Simulation summary

With PBEsol ΔSCF on r2SCAN+rVV10 geometries, we obtain for a surface N atom (bonded to 2 Si, and to Mg of the adsorbate; 1.5 Å below the adsorbate-free surface's top heavy atom) beside the adsorbed product of the step N-H* + MgCp2 → N-Mg(C5H5)* + CpH on Si$_{3}$N$_{4}$(0001) (β phase, NH$_{2}$: 6.0 nm⁻², NH: 6.0 nm⁻²) (surface coverage 0.67 nm⁻²) (remark: its lab check passed, but had no case like this; the product may have lower forms) a binding energy E$_{b}$ of the nitrogen 1s level with respect to the vacuum level of the surface without adsorbates (calibrated to one measured line) of 399.42 eV and a nitrogen 1s core-electron binding energy shift (ΔCEBE) from the same level in the substrate of -1.13 eV.